Calculated properties

At the DFT (r2SCAN) level, rhombohedral NaSeCN in R3m, No. 160 shows a formation energy from the elements of -0.2 eV atom⁻¹. At the DFT (r2SCAN) level, YCuS2 in P212121 shows a formation energy from the elements of -1.6 eV atom⁻¹.